First-principles data

TiPdPb [F-43m], Al dopant on a Pb site (Al_{Pb}), substituted fraction x = 1/8 by DFT (PBEsol) -> energy of substitution -0.35 eV